Calculations on neutral iridium on the ruthenium site (Ir_Ru) in TiRuIrSn (I4̄m2, No. 119) (32-atom supercell, elemental reference states) with AM05 (remark: doubtful: it includes the strain energy of another functional's geometry) yield a formation energy E_f of -0.15 eV.